## low-density amorphous structure of InGaZnO4 at 5.24 grams per cubic centimetre, Ga atom (bonded to 4 O; 3.70 Å from the defect) at an O vacancy holding one H (charge +1; as H on metal; the missing O was bonded to 2 Ga and 1 Zn; nearest metals Ga at 1.7 Å, Zn at 1.8 Å, Ga at 2.8 Å, Zn at 3.4 Å and Ga at 3.7 Å)
r2SCAN results
remark: not checked against measurements; a learned potential made the glass; the structure isn't a minimum in HSE06; includes a lasting rearrangement of the glass; without the cell's charged background, about 0.2 eV higher per unit of positive charge; with the core hole its sign may differ
initial-state Ga 1s binding-energy shift (relative to its element's mean in the defect-free film): -0.01 eV
initial-state Ga 1s binding-energy shift (relative to the same atom without the defect): 0.06 eV